Computed values

According to linear response in PBEsol, Sc2PbC (P63/mmc) has an electron-phonon coupling parameter λel-ph of 0.30. According to linear response in PBEsol, LiCoSi (P4/nmm) has an electron-phonon coupling parameter λel-ph of 0.18. At the linear response in PBEsol level, CaZr3P4 (R-3m) shows an electron-phonon coupling parameter λel-ph of 0.41. At the linear response in PBEsol level, tetragonal Zr2Nb5 (I4/mmm, no. 139) shows an electron-phonon coupling parameter λel-ph of 1.42. At the linear response in PBEsol level, RuZn3 (Pm-3m) shows an electron-phonon coupling parameter λel-ph of 0.38. According to linear response in PBEsol, tetragonal LuHf2Nb3In2 (P4/mmm, no. 123) has an electron-phonon coupling parameter λel-ph of 0.76. At the linear response in PBEsol level, tetragonal Rb3Nb2O6 (I4/mmm, no. 139) shows an electron-phonon coupling parameter λel-ph of 0.27. At the linear response in PBEsol level, CaIr2Si2 (I4/mmm) shows an electron-phonon coupling parameter λel-ph of 0.21. According to linear response in PBEsol, cubic NaPdAg6 (Fm-3m, no. 225) has an electron-phonon coupling parameter λel-ph of 0.11. At the linear response in PBEsol level, beta-Ti3Au shows an electron-phonon coupling parameter λel-ph of 0.38. At the linear response in PBEsol level, CoCu2Be2 (I4/mmm) shows an electron-phonon coupling parameter λel-ph of 0.17. According to linear response in PBEsol, cubic LaLuMg2 (Fm-3m, no. 225) has an electron-phonon coupling parameter λel-ph of 0.41. According to linear response in PBEsol, rhombohedral YScTeSe (R3m, no. 160) has an electron-phonon coupling parameter λel-ph of 0.37. According to linear response in r2SCAN, monoclinic ErNb3C4 (P2/c, no. 13) has an electron-phonon coupling parameter λel-ph of 1.03. At the linear response in r2SCAN level, cubic NaPdH3 (Pm-3m, no. 221) shows an electron-phonon coupling parameter λel-ph of 0.33. At the linear response in PBEsol level, hexagonal BaPtSb (P63/mmc, no. 194) shows an electron-phonon coupling parameter λel-ph of 0.85. At the linear response in PBEsol level, hexagonal Mg2In (P-62m, no. 189) shows an electron-phonon coupling parameter λel-ph of 0.43. At the linear response in r2SCAN level, tetragonal LaAg2Si2 (I4/mmm, no. 139) shows an electron-phonon coupling parameter λel-ph of 0.24. At the linear response in PBEsol level, hexagonal Zr4Cu3 (P6/mmm, no. 191) shows an electron-phonon coupling parameter λel-ph of 1.98. According to linear response in PBEsol, hexagonal CaGa2 (P63/mmc, no. 194) has an electron-phonon coupling parameter λel-ph of 0.13. According to linear response in PBEsol, Hf2BTe MAX phase has an electron-phonon coupling parameter λel-ph of 0.45. At the linear response in PBEsol level, TiP (Fm-3m) shows an electron-phonon coupling parameter λel-ph of 0.64. According to linear response in PBEsol, hexagonal LiAuSn (P63/mmc, no. 194) has an electron-phonon coupling parameter λel-ph of 0.61. According to linear response in r2SCAN, D023-ZrGa3 (I4/mmm) has an electron-phonon coupling parameter λel-ph of 0.27. At the linear response in PBEsol level, orthorhombic NaGa2 (Imma, no. 74) shows an electron-phonon coupling parameter λel-ph of 0.82. At the linear response in PBEsol level, YScS2 (R-3m) shows an electron-phonon coupling parameter λel-ph of 0.65. At the linear response in PBEsol level, Ti2CS (P63/mmc) shows an electron-phonon coupling parameter λel-ph of 0.11. At the linear response in PBEsol level, tetragonal Pd2CdGa (P4/mmm, no. 123) shows an electron-phonon coupling parameter λel-ph of 0.35. At the linear response in PBEsol level, Ag2Cd (Cmcm) shows an electron-phonon coupling parameter λel-ph of 0.22. According to linear response in r2SCAN, rhombohedral Tl3Se2 (R-3m, no. 166) has an electron-phonon coupling parameter λel-ph of 0.82. According to linear response in r2SCAN, tetragonal Li2PdAs2 (I41/amd, no. 141) has an electron-phonon coupling parameter λel-ph of 0.63. At the linear response in PBEsol level, orthorhombic SrZnSi2 (Cmcm, no. 63) shows an electron-phonon coupling parameter λel-ph of 0.48.